Simulation summary

MS0 predicts that BaSP$_{2}$O$_{8}$ (space group C2/m) has a volume of 13 Å³/atom.
DFT-PBEsol predicts that Mn$_{3}$Cu$_{2}$Ag$_{3}$ (space group Immm) has a net moment of 1.5 μB/atom.
DFT (r2SCAN) predicts that CsPdBr$_{3}$ (space group P6$_{3}$/mmc) has a density of 5.155 g/cm³, a mean distance to the nearest neighbour of 2.883 Å, a lattice constant a of 7.523 Å, a lattice constant c of 6.297 Å and a mean distance from the Pd site to its 6 nearest neighbours of 2.663 Å.
DFT (r2SCAN) predicts that Sr4SeTe3 (space group Cmmm) (+1.2% uniaxial strain along [100]) (remark: doubtful) has a mean electron mass of 0.36 m_e.
TASK gives CoPd$_{5}$ (space group R32) (-1% (0001) biaxial strain) a net moment of 0.7 μB/atom.
PET-MAD-S 1.6 (machine-learned potential) gives ordered TlCd$_{0.5}$Zn$_{0.5}$F$_{3}$ (space group Fm-3m) an energy of formation of -2.3 eV/atom.
DFT (LDA) predicts that MnPd$_{2}$Au (space group Fm-3m) has a net moment of 1.1 μB/atom.
DFT (r2SCAN) predicts that MoSeTe (space group P63mc) has a hole mass (harmonic mean over directions) of 1.060 m_e.
HSE06+D3 predicts that W$_{2}$MoSe$_{3}$STe$_{2}$ (space group P1) (P1-ordered, unlike-pair fraction 46%) has an energy relative to the Cm order with 42% unlike pairs of 4.586 meV/atom.
DFT (r2SCAN) gives CrZn$_{3}$Se$_{4}$ (space group P-43m) (antiferromagnetic order between adjacent (111) planes) a net moment of 0.0 μB/atom.
DFT (LDA) predicts that WPt$_{7}$ (space group Fm-3m) (remark: doubtful) has a density of states within about 0.2 eV of the Fermi level of 1.346 states/eV per atom.
rVV10 gives C$_{10}$H$_{14}$N$_{4}$NiO$_{10}$ (space group P-1) (pressurized to 6 GPa) a largest spin moment on one atom of 1.586 μB.